EuCN2 [I4/mcm]; r2SCAN+rVV10; maximum local magnetic moment 6.77 μB; saturation magnetic polarisation Js 1.55 T; magnitude of the spin polarization at the Fermi level 100 %; energy by which FM order is favored over the best competing order 13 meV per magnetic atom
GdRhPdSn [F-43m]; DFT (PBE); density 10.39 g cm⁻³; decomposition energy (negative if stable) 48 meV per atom; crystal binding energy relative to isolated atoms 4.82 eV/atom; total density of states (TDOS) at EF 0.68 per eV per atom
TlSO3F [R-3m]; rev-vdW-DF2; formation energy per atom -1.42 eV/atom
Fe3O4 [Cm]; r2SCAN+U; density 5.08 g cm⁻³ [measured: Fe3O4 (inverse spinel, Fd-3m): density = 5.2 g/cm³]
CsLiPt [P63/mmc]; r2SCAN+rVV10; density 6.67 g cm⁻³; decomposition energy (negative if stable) 298 meV per atom; crystal binding energy relative to isolated atoms 2.94 eV/atom
RbAu2As [Pnma]; r2SCAN meta-GGA; formation energy per atom -0.40 eV/atom
LiCoVO4 [Imma]; r2SCAN+U; maximum local magnetic moment 2.59 μB; saturation magnetic polarisation Js 0.00 T; energy by which FM order is favored over the best competing order -5 meV per magnetic atom
Si(BO3)Cl [P-1]; vdW-DF-cx; formation energy per atom -2.33 eV/atom